First-principles data

Q: What does LAK with a full core hole on r²SCAN geometries give for an O atom (neighbours Ga at 1.87 Å (which has 4 O), Zn at 1.99 Å (4 O), Zn at 2.07 Å (4 O), Zn at 2.15 Å (6 O)) in amorphous InGaZnO$_4$ cooled from the melt at 270 K/ps (pristine structure from quench run 4, 1 eV line broadening, absolute energy scale set by the measured peak of ZnO) (remark: not checked against measurements; a learned potential made the glass)?
A: The peak cross-section of the O K-edge absorption (1st of 2 peaks) is 1.12 Mb and the peak cross-section of the O K-edge absorption (2nd of 2 peaks) is 1.20 Mb.